{"formula": "CH3CH2CHCH2* → CH3CHCHCH2* + H* on Mo(110)", "xc": "rev-vdW-DF2", "remark": "this method missed its lab check", "ETS − EIS, with the adsorbed reactant as initial state [eV]": 0.37, "apparent activation barrier, referenced to the gas-phase reactant [eV]": -1.52}